First-principles data

r2SCAN meta-GGA gives MnNiAl2 (Fm-3m) (no spin) an energy of formation of -0.31 eV/atom. r2SCAN meta-GGA gives Hf3B4N (P6_3/mmc, no. 194) a density of 11.90 g/cm³, an energy above competing phases of 34 meV/atom, a cohesive energy of 7.33 eV/atom and a states at Fermi level of 0.21 per eV per atom. r2SCAN meta-GGA gives D03 WTa3 a net moment of 0.00 μB/atom. r2SCAN+rVV10 predicts that Be2Zn2HgS5 (P2_1, no. 4) has a net moment of 0.00 μB/atom.